{"compound": "Ga2Fr2Sb2O", "space_group": "C2/m", "method": "PBEsol", "volume [Å3/atom]": 31}